Calculated properties

* As on Ga's site near the interface of Al2O3 on As-terminated In0.5Ga0.5As(001), 2.2 Å into the In0.5Ga0.5As from interface 2, the lower As-terminated (001) face of In0.5Ga0.5As against Al2O3, at a site bonded to 4 As: HISS (remark: one site in one model; includes a wider rearrangement of the stack; the same calculation in HSE06 missed its lab check) +2/+1 trap level above the In0.5Ga0.5As valence band edge 0.33 eV